PBEsol run on Ir (space group Fm-3m), randomly placed Ta atoms on Ir sites, 12.0 per 100 lattice sites finished: typical nearest-neighbour Ta–Ta separation = 2.92 Å, typical d_NN(Ta→Ir) = 2.66 Å, typical nearest-neighbour Ir–Ir separation = 2.69 Å